{"compound": "NaB3N", "space_group": "P-3m1", "method": "r2SCAN meta-GGA", "formation energy [eV atom⁻¹]": -0.35}